Simulation summary

r2SCAN predicts that ScNb2Ru5B2 (space group Cmmm) has an average QTAIM charge of Sc of 1.61 e, an average QTAIM charge of Nb of 1.30 e, an average QTAIM charge of Ru of -0.72 e and an average QTAIM charge of B of -0.30 e.
HSE06 gives Ba2SmMoO6 (space group #2) (remark: 4f levels left out) a calculated bandgap of 1.24 eV.
r2SCAN gives Mg2PtZn (space group #119) a per-atom electron population of the occupied Pt(5d) states of 9.4, a platinum 5d band centre (filled states only, Fermi level at zero) of -3.44 eV, a per-atom electron population of the occupied Zn(3d) states of 10 and a zinc 3d band centre (filled states only, Fermi level at zero) of -7.63 eV.
r2SCAN gives SrIrTeO6 (space group P-31c) a mean Sr Bader volume of 17.8 Å³, a mean Ir Bader volume of 12.6 Å³, a mean Te Bader volume of 9.1 Å³ and a mean O Bader volume of 14.8 Å³.
HSE06 predicts that RbSb(CO3)2 (space group C2/c) has a calculated bandgap of 5.78 eV.
r2SCAN+rVV10 gives CsGeP (space group #186) a calculated minimum direct band gap of 0.74 eV.
r2SCAN+rVV10 predicts that C14H15NO3 (space group #4) has a first-neighbor distance r(C–H) of 1.08 angstrom, a first-neighbor distance r(C–O) of 1.22 angstrom, a shortest C–C distance of 1.35 angstrom and a first-neighbor distance r(C–N) of 1.40 angstrom.
r2SCAN+rVV10 gives KRh2Se4 (space group #10) an imaginary part of the interband dielectric function at 3 eV of 9.3 and an imaginary part of the interband dielectric function at 5 eV of 6.1.
r2SCAN+rVV10 gives Sn4SbP2 (space group R-3m) an unscreened free-electron (Drude) plasma energy of 4.80 eV, a minimum unscreened plasma energy over polarizations of 3.53 eV, a lowest plasmon frequency of 15.45 eV, a localised surface plasmon Q factor (−ε1/ε2) for 633 nm light of 0.62, a percentage of solar radiation absorbed by an opaque slab of 25 % and a luminous transmittance of a 10 nm thick film of 10 %.
r2SCAN gives YMnGe (space group #62) an average QTAIM charge of Y of 1.56 e, an average QTAIM charge of Mn of 0.19 e and an average QTAIM charge of Ge of -1.75 e.
r2SCAN+U+rVV10 gives CsRbCo2Br8 (space group P-1) a mean Cs Bader volume of 38.9 Å³, a mean Rb Bader volume of 30.4 Å³, a mean Co Bader volume of 12.6 Å³ and a mean Br Bader volume of 40.9 Å³.
r2SCAN predicts that MgHfPd2Bi2 (space group I-42d) has an imaginary part of the interband dielectric function at 3 eV of 21 and an imaginary part of the interband dielectric function at 5 eV of 8.5.